{"compound": "the second transition state in the aqueous cleavage of the Ge-Ge bond of GeH2(GeH3)-GeH3 (a cluster model of germanium) by OH⁻", "system": "1 further explicit water, etchant at 1 mol/L, direct path with no adduct; at this point: H transfer", "method": "ωB97M-V/SMD//B3LYP-D4", "net atomic charge of the germanium centre from intrinsic atomic orbitals [e]": 0.68, "net atomic charge of the leaving Ge from IAO population analysis [e]": -0.02}
{"compound": "second transition state in the aqueous cleavage of the Ge-O bond of Ge(GeH3)3-OGeH3 (a cluster model of germanium's native oxide) by HF2⁻", "system": "3 further explicit waters, etchant at 1 mol/L, associative path; at this point: Ge-F forms, Ge-O breaks and H transfer", "method": "ωB97M-V/SMD//B3LYP-D4", "net atomic charge of the germanium centre from intrinsic atomic orbitals [e]": 0.45, "net atomic charge of the leaving O from IAO population analysis [e]": -0.87, "WBI of the forming Ge–F bond": 0.04}
{"compound": "second transition state in the aqueous cleavage of the Ge-Ge bond of Ge(GeH3)2(OH)-GeH3 (a cluster model of germanium) by OH⁻ with N(CH3)4⁺", "system": "3 further explicit waters, etchant at 1 mol/L, its parts already together, direct path with no adduct; at this point: H transfer", "method": "ωB97M-V/SMD//B3LYP-D4", "net atomic charge of the germanium centre from intrinsic atomic orbitals [e]": 0.89, "net atomic charge of the leaving Ge from IAO population analysis [e]": -0.07}
{"compound": "the second transition state in the aqueous cleavage of the Ge-Si bond of Ge(OH)2-Si on an edge of a ten-atom cage cut from silicon and capped with H, as on a (100) face, with Si elsewhere (a cluster model of SiGe) by water", "system": "3 further explicit waters, in pure water, direct path with no adduct; at this point: H transfer", "method": "ωB97M-V/SMD//B3LYP-D4", "net atomic charge of the germanium centre from intrinsic atomic orbitals [e]": 1.35, "net atomic charge of the leaving Si from IAO population analysis [e]": -0.28}
{"compound": "third transition state in the aqueous oxidation of the Ge-Si bond of Ge(OH)3-SiH3 (a cluster model of SiGe) by H2O2 with F⁻", "system": "3 further explicit waters, etchant at 1 mol/L, its parts already together, multistep oxidation; at this point: Si-O forms and H transfer", "method": "ωB97M-V/SMD//B3LYP-D4", "net atomic charge of the germanium centre from intrinsic atomic orbitals [e]": 0.82, "net atomic charge of the leaving Si from IAO population analysis [e]": 1.06}
{"compound": "second intermediate in the aqueous cleavage of the Ge-Ge bond of Ge(GeH3)2(OH)-GeH3 (a cluster model of germanium) by HF with H3O⁺", "system": "3 further explicit waters, etchant at 1 mol/L, its parts already together, associative path; at this point: with the bond broken and a new group on the center", "method": "ωB97M-V/SMD//B3LYP-D4", "net atomic charge of the germanium centre from intrinsic atomic orbitals [e]": 0.93, "net atomic charge of the leaving Ge from IAO population analysis [e]": -0.30, "Ge-F Wiberg bond order (new bond)": 0.60}
{"compound": "GeH₃-SiH₃ (SiGe cluster model), second transition state of Ge-Si bond cleavage by OH⁻ with N(CH₃)₄⁺ in aqueous solution", "system": "3 further explicit waters, etchant at 1 mol/L, its parts already together, direct path with no adduct; at this point: H transfer", "method": "ωB97M-V/SMD//B3LYP-D4", "net atomic charge of the germanium centre from intrinsic atomic orbitals [e]": 0.78, "net atomic charge of the leaving Si from IAO population analysis [e]": 0.00}